DFT results

* Pb2AlNbO6 [Fm-3m]: HSE formation enthalpy -2.22 eV per atom
* SrBaZnN2 [I4mm, tetragonal]: SevenNet-l3i5 (machine-learned potential) c44 13.08 GPa, polycrystalline Poisson's ratio ν (Hill average) 0.330, isotropic aggregate V_P 3.923 km/s, transverse acoustic velocity v_T in polycrystalline form 1.978 km/s, Debye temperature (elastic) 237.5 K
* Mg2ZnO3 [Cc, monoclinic]: evGW0@r²SCAN calculated bandgap energy 5.06 eV
* Cd4AsPAt2 [I-4]: rev-vdW-DF2 (remark: doubtful: it includes the strain energy of another functional's geometry) energy of mixing ΔE_mix (reference states: Cd2PAt and Cd2AsAt, both in space group I-42d) 0.810 meV atom⁻¹
* Sc4S2TeSeH4 [C2/m]: r²SCAN lowest optical phonon frequency at Γ (imaginary shown as negative) 115.5 1/cm
* LaRu2B2 [Fddd, orthorhombic]: r²SCAN lattice parameter a 6.500 Å, length of lattice vector b 9.170 Å, cell length c 10.15 Å, D_calc 7.965 g/cm^3, mean NN distance 2.269 Å
* SrZnSb [P6_3/mmc, hexagonal]: r²SCAN formation enthalpy -0.68 eV per atom
* BaHgAsH [P4/nmm, tetragonal]: HSE03 (remark: doubtful: it relaxed to a cell whose proportions differ from the given one's by over 8%) lowest optical phonon frequency at Γ (imaginary shown as negative) 13.77 1/cm
* Ti2Ru3Ni [R-3m, rhombohedral]: LDA calculated bandgap energy 0.00 eV
* Si2C [I-4m2, tetragonal]: AM05 near-Fermi-level density of states (DOS, window half-width ≈ 0.2 eV) 0.172 states/eV per atom
* Cs3RbAuBr3 [Amm2]: optB86b-vdW (remark: doubtful: it includes the strain energy of another functional's geometry) energy of mixing ΔE_mix (reference states: Cs4AuBr3 and Rb4AuBr3, both in space group Cmmm) 3.648 meV atom⁻¹
* Ru5Pt [P-62m, hexagonal]: PET-MAD-S 1.6 (machine-learned potential) bulk modulus K 272 GPa
* B2NP [P-4m2], at 2 GPa: PET-OMAD-S (machine-learned potential) directionally averaged lattice thermal conductivity κ_L at room temperature 97.48 W/(m K), lattice contribution to the thermal conductivity normal to the c axis at room temperature 100.0 W/(m K), lattice thermal conductivity in the c direction at room temperature 92.38 W/(m K), mean phonon thermal conductivity κ_ph at room temperature, excluding phonon-isotope scattering 103.8 W/(m K)
* ScInAl2N4 [P-4m2, tetragonal], +1.6% equibiaxial strain in (001): HSEsol calculated minimum direct band gap 3.159 eV
* In4GaP5 [Imm2, orthorhombic]: r²SCAN lattice parameter a 4.107 Å, length of lattice vector b 20.57 Å, cell length c 5.817 Å, D_calc 4.620 g/cm^3, mean NN distance 2.479 Å
* Zn2PBr [I-42d, tetragonal], -1.5% uniaxial strain parallel to [001]: r²SCAN+D3(BJ)-ATM (remark: without LO-TO splitting) top zone-centre optical mode 417 1/cm
* CuSc3P2Te2 [P-4m2, tetragonal]: HSE calculated bandgap energy 1.37 eV
* zinc-blende AlN, +1.5% equibiaxial strain in (001): MEAM (force field) total energy per atom referenced to zero strain 2.448 meV atom⁻¹, average in-plane normal stress (+ tensile, − compressive) 2.379 GPa
* K2LiInF6 [Fm-3m, cubic]: optPBE-vdW volume per atom 14.5 Å³ per atom
* Zr5TiSn2 [I4/mmm]: r²SCAN D_calc 7.124 g/cm^3, mean NN distance 3.121 Å, lattice parameter a 6.241 Å, cell length c 8.873 Å, mean interatomic distance between titanium and its 12 nearest neighbouring atoms 3.126 Å, mean interatomic distance between zirconium and its 12 nearest neighbouring atoms 3.126 Å
* Mg4TaNbN6 [C2, monoclinic]: AM05 directionally averaged hole effective mass (harmonic mean) 0.497 m₀
* Ag4SnSb [P4/mmm, tetragonal]: AM05 (remark: without LO-TO splitting) top zone-centre optical mode 146 1/cm
* Na5H3F2 [C2/m]: r²SCAN directionally averaged hole effective mass (harmonic mean) 1.735 m₀
* Ta2V2GeSi [P4mm, tetragonal]: optB88-vdW calculated bandgap energy 0.00 eV
* FrAuS [Cmcm, orthorhombic]: r²SCAN+rVV10 calculated bandgap energy 1.56 eV
* FeN2 [Pnnm, orthorhombic]: r²SCAN (remark: doubtful: it relaxed to a cell whose proportions differ from the given one's by over 8%) near-Fermi-level density of states (DOS, window half-width ≈ 0.2 eV) 0.279 states/eV per atom, degree of spin polarisation around E_F -41.51 %, maximum spin magnetic moment on a single atom 2.015 μ_B
* Sb3AsO4F4 [P1, triclinic]: rVV10 lowest optical phonon frequency at Γ (imaginary shown as negative) 64.06 1/cm
* ZrGa2 [P6/mmm, hexagonal]: CHGNet 0.3.0 (machine-learned potential) (remark: doubtful: it relaxed to a cell whose proportions differ from the given one's by over 8%) lowest optical phonon frequency at Γ (imaginary shown as negative) 39.71 1/cm
* HfRh3B [Pm-3m, cubic]: MACE-MPA-0 (machine-learned potential) lowest optical phonon frequency at Γ (imaginary shown as negative) 101.7 1/cm
* Lu4S [R-3m, rhombohedral]: r²SCAN+SOC volume per atom 26.0 Å³ per atom
* CaCdAsH [P6_3mc, hexagonal], +1.5% uniaxial strain parallel to [11-20]: GAM (remark: doubtful) orientationally averaged electronic relative permittivity ε_r,∞ 9.333, isotropically averaged refractive index n(λ → ∞) 3.055
* KRbCaZn2Se4 [Cm, monoclinic]: SevenNet-l3i5+D3(BJ) (machine-learned potential) VRH shear modulus G 14.22 GPa, E_Hill 36.28 GPa, polycrystalline Poisson's ratio ν (Hill average) 0.275, isotropic aggregate V_P 3.303 km/s, transverse acoustic velocity v_T in polycrystalline form 1.839 km/s, Debye temperature (elastic) 203.7 K